We ran r²SCAN on CaBeAlPN4 [P31, #144] and found that its electronic permittivity by r2SCAN is 4.53.